Computed values

Compound, System, Functional, Remark, Core-level Hf 4f7/2 binding-energy shift (relative to the substrate's own line) [eV]
amine-functionalized monoclinic HfO2(001) bearing 3.8 bridging NH2 and 3.8 bridging OH groups per square nanometer, "surface Hf atom (bonded to 6 O, and to O of the adsorbate; 1.6 Å below the adsorbate-free surface's top heavy atom) beside intact adsorbed acetic acid, at a coverage of 0.95/nm²", HSE06 ΔSCF on r2SCAN+rVV10 geometries, "its lab check passed, but had no case like this; the surface is metastable, as it has a lower form; at best metastable, as a reacted form is lower; a bond of the surface opens; less sure for a transition metal in a compound", 0.18